Simulation summary

| formula | case | theory | remark | result |
|---|---|---|---|---|
| one F atom replacing one O atom in amorphous In-Ga-Zn oxide (In:Ga:Zn atomic ratio 4:1:1) | Fermi level at the conduction band edge, reference states ½F2 and ½O2, oxygen site with original nearest neighbors Ga (2.07 Å) and In (2.18, 2.19, 2.20 Å) | HSE06 | a learned potential made the glass; not checked against measurements; one site in one model | formation energy (charge +1) -1.58 eV; formation energy (charge -1) 1.97 eV |
| intermediate in the aqueous cleavage of the Ge-Ge bond of GeH2(GeH3)-GeH3 (a cluster model of germanium) by water (helped by NH3) | 3 further explicit waters, etchant at 1 mol/L, direct path with no adduct; at this point: with the bond broken and a new group on the center | ωB97M-V/SMD//B3LYP-D4 | - | intrinsic atomic orbital charge on the central Ge 0.68 e; intrinsic atomic orbital charge on the leaving Ge -0.39 e; Ge-O Wiberg bond order (new bond) 0.70 |
| isolated slab with 5 metal-atom layers built from bulk P42/nmc HfO2 in the (101) orientation | hkl in the 3.6 × 3.6 × 5.2 Å cell setting, 6 H2O/45 Å² adsorbed on each face | r²SCAN on r²SCAN+rVV10 geometries | not checked against measurements; some molecules are loosely bound and turn easily; sensitive to the arrangement of H | magnitude of the difference between its faces' vacuum levels 0.01 eV |
| Ti(HN(CH3)2)(NH2)Cp adsorbed on N/Ti-terminated TiN(100) | - | rev-vdW-DF2 | - | net Bader charge on the adsorbate 0.26 e; work function change on adsorption (one adsorbate per 1.34 nm²) -0.50 eV; highest harmonic wavenumber of the adsorbate 3441 cm-1 |